| crystal | symmetry | theory | result |
|---|---|---|---|
| Zr<sub>3</sub>NO | R-3 | SevenNet-0 (machine-learned potential) | volume 14.6 Å³ per atom |
| NaHoO<sub>2</sub> | R-3m | HSE | largest spin moment on one atom 3.939 μB |
| CdHg<sub>3</sub>PbSe<sub>5</sub> | Imm2 | HSE | computed band gap 0.76 eV |
| Nb5CoZn4 | P4/mmm | DFT-LDA | formation energy -0.09 eV per atom |